Calculated properties

CuIn4AlO8 (copper indium aluminum oxide) [F-43m], neutral hydrogen at an interstitial site, 28-atom simulation cell by r2SCAN meta-GGA => D(E) averaged from about 0.4 eV below to about 0.4 eV above EF 0.201 states/eV per atom, total magnetization of the cell 0.000 μB, largest local magnetic moment (spin contribution) 0.000 μB
Ba2AgCu intermetallic [P21/m], (010) surface, 4.6 Å thick layer by DFT-LDA (remark: doubtful) => D(E) averaged from about 0.2 eV below to about 0.2 eV above EF 0.297 states/eV per atom
Hf2NbCr2C5 (hafnium niobium chromium carbide) [R3m] by r2SCAN meta-GGA => D(E) averaged from about 0.4 eV below to about 0.4 eV above EF 0.292 states/eV per atom, degree of spin polarisation around EF 35.74 %, largest local magnetic moment (spin contribution) 2.153 μB
ScNiCu [Cmcm], (100) surface, 7.9 Å film by HSE06 hybrid DFT => computed energy band gap 0.00 eV
Fe3PtNi2 intermetallic, (110)-oriented film, ca. 7 Å thick, in the ordered crystal's own setting, outermost Fe sites occupied by W by HSE06 hybrid DFT => D(E) averaged from about 0.2 eV below to about 0.2 eV above EF 0.348 states/eV per atom, degree of spin polarisation around EF 1.66 %, largest local magnetic moment (spin contribution) 3.163 μB
WZnAl2 [I-4m2], (100) surface, 9.2 Å film by HSE06 hybrid DFT => D(E) averaged from about 0.2 eV below to about 0.2 eV above EF 0.232 states/eV per atom
ZrTaTiWC4 [Cm] by PET-OMat-S (machine-learned potential) => polycrystalline shear wave velocity 4.170 km s⁻¹, Debye temperature ΘD from the average sound velocity 615.7 K
rubidium hexachlorotellurate [I4/m], indium substitutional on tellurium, substituted fraction x = 1/4 by DD-RSH-CAM => total magnetization of the cell 1 μB, largest local magnetic moment (spin contribution) 0.113 μB